Compound & System & Theory & Remark & Result \\
\hline
amorphous InGaZnO4 quenched at 270 K/ps & 24 Zn atoms, quenched, defect-free, sample ID 1 & r²SCAN & not checked against measurements; a learned potential made the glass & mean initial-state Zn 1s binding-energy shift (of the 21 bonded to 4 O, relative to the mean of all) -0.05 eV \\
a-In–Ga–Zn–O with cation ratio In:Ga:Zn = 3:1:2 & 24 Zn atoms, quenched, defect-free, sample ID 3 & r²SCAN & not checked against measurements; a learned potential made the glass & mean initial-state Zn 1s binding-energy shift (of the 18 bonded to 4 O, relative to the mean of all) 0.00 eV; mean initial-state Zn 1s binding-energy shift (of the 5 bonded to 5 O, relative to the mean of all) -0.16 eV \\
a-In–Ga–Zn–O with cation ratio In:Ga:Zn = 1:1:2 & 36 Zn atoms, quenched, defect-free, sample ID 2 & r²SCAN & not checked against measurements; a learned potential made the glass & mean initial-state Zn 1s binding-energy shift (of the 29 bonded to 4 O, relative to the mean of all) -0.01 eV; mean initial-state Zn 1s binding-energy shift (of the 5 bonded to 5 O, relative to the mean of all) -0.17 eV \\